{"compound": "Ti3Se2O4", "space_group": "#5", "method": "PET-OMat-S (machine-learned potential)", "volume per atom [Å³/atom]": 25.4}